When a surface Hf atom (bonded to 6 O, and to I of the adsorbate; 1.8 Å below the adsorbate-free surface's top heavy atom; one of 2 alike) beside reacted SiI4 (split into I3Si (on Hf and O) and I (on Hf)) on surface-hydroxylated m-HfO<sub>2</sub>(-111) (2.3 OH_t and 2.3 OH_br per nm²) (coverage = 0.76/nm2) is calculated with PBEsol ΔSCF on r2SCAN+rVV10 geometries (remark: its lab check passed, but had no case like this; other products may be lower; less sure for a transition metal in a compound), the core-level Hf 4f7/2 binding-energy shift (relative to the substrate's own line) is -0.02 eV.